crystal  space group  theory  density of states within about 0.4 eV of the Fermi energy [states/eV per atom]
TiNb2Cd  P42/mmc  r²SCAN-L  1.256
Y2AuZn  Pmma, orthorhombic  r²SCAN  0.631